Calculated properties

bare TiN(100), surface Ti atom (bonded to 5 N, and to Cl of the adsorbate; 0.1 Å below the adsorbate-free surface's top heavy atom) beside intact adsorbed SiMe3Cl, coverage 0.86 per nm²
functional: r²SCAN+rVV10
remark: at best metastable, as a reacted form is lower
smallest bonded Ti–N distance: 2.04 Å
largest bonded Ti–N distance: 2.13 Å
Ti–Cl bond length to the adsorbate: 2.80 Å